Calculations on Y2RuZnC in P4/mmm (-2% biaxial strain in the (100) plane) with r2SCAN+rVV10+SOC yield a calculated bandgap of 0.00 eV.

Calculations on AgAuS2 in C2/m with HSE06+D3(BJ) (remark: doubtful) yield a calculated bandgap of 0.35 eV.

With hybrid DFT (HSE06), we obtain for Cu<sub>6</sub>MnRh<sub>2</sub> in C2/m, monoclinic a calculated bandgap of 0.00 eV.

Calculations on C<sub>6</sub>F<sub>4</sub>I<sub>2</sub> in P2<sub>1</sub>/c, monoclinic (-1% biaxial strain in the (001) plane) with r2SCAN+rVV10+SOC yield a calculated bandgap of 3.21 eV.

Calculations on Co<sub>2</sub>Ga<sub>4</sub>NiY in R-3m, rhombohedral (-1.5% uniaxial strain along [0001], other dimensions held) with HISS yield a calculated bandgap of 0.00 eV.

With DFT (r2SCAN), we obtain for AuMgSb in F-43m, cubic (+2% biaxial strain in the (001) plane, other dimensions held) a calculated bandgap of 0.00 eV.

With DFT (LDA), we obtain for Pd4CuIn5 in P3m1 (-2% biaxial strain in the (0001) plane) a calculated bandgap of 0.00 eV.

Calculations on Al5B2P2As5 in R3m (+1% biaxial strain in the (0001) plane) with vdW-DF-C09 yield a calculated bandgap of 0.43 eV.

With hybrid DFT (HSE06), we obtain for hexagonal NiO<sub>3</sub>Sr (at 9 GPa) a calculated bandgap of 3.03 eV.

With HSE06+D3(BJ), we obtain for ZrTaSTe3 in P3m1 (+3% biaxial strain in the (0001) plane) a calculated bandgap of 0.00 eV.

With hybrid DFT (HSE06), we obtain for In5GaAlN7 in R3m (-0.5% uniaxial strain along [0001]) a calculated bandgap of 1.69 eV.

With hybrid DFT (HSE06), we obtain for CaCu<sub>2</sub>GeS<sub>2</sub>Se<sub>2</sub> in C2, monoclinic a calculated bandgap of 2.20 eV.